DFT results

BiAuSr2 (#225) by PET-MAD-S 1.6+D3(BJ) (machine-learned potential) → formation energy -0.98 eV/atom
LuOBr, two-dimensional structure, two layers, parallel, Br over Lu by r²SCAN+D4 → binding energy of the two layers 0.171 J/m²
Cd5ZnS2Te4 (#156) by PET-OMat-S+D3(BJ) (machine-learned potential) → formation energy -0.44 eV/atom
WMoVSi3C6 (#156), 2 + 2 superlattice by DFT (PBEsol) → volume 11.2 Å³/atom
Pt2Nb (#71) by DFT (PBEsol) → formation energy -0.74 eV/atom
TiZrK2O6 (#8), 1 + 1 superlattice by DFT (r2SCAN) → formation energy -2.62 eV/atom
Y3PAs2 (I4/mmm) by DFT (PBEsol) → calculated band gap 0.00 eV
YSiGe (#191), 3 + 3 superlattice by DFT (r2SCAN) → density 5.136 g/cm³, mean distance to the nearest neighbour 2.672 Å, lattice constant a 4.237 Å, lattice constant c 23.67 Å, mean distance from Si to its 3 nearest neighbours 2.446 Å, mean distance from Ge to its 3 nearest neighbours 2.446 Å
CaSrGe2N2 (#11), 2 + 2 superlattice by DFT (r2SCAN) → formation energy -0.72 eV/atom
Sc2Se3, two-dimensional structure by mTASK → electron affinity 4.25 eV
GaYGe2 (#123) by DFT (PBEsol) → bulk modulus 81 GPa
Mg2SrP2 (#139) by hybrid DFT (HSE06) → calculated band gap 1.24 eV